Compound	Symmetry	System	Functional	Remark	Result
Y3In5N8	Cmm2, #35	biaxially strained by +2.4% in the (001) plane, cell otherwise fixed	DFT (LDA)	-	calculated lowest direct bandgap 0.862 eV
CdHgBr4	P-4m2, #115	-	PET-MAD-S 1.6+D3(BJ) (machine-learned potential)	without LO-TO splitting	maximum zone-center phonon frequency (no LO-TO splitting) 191 1/cm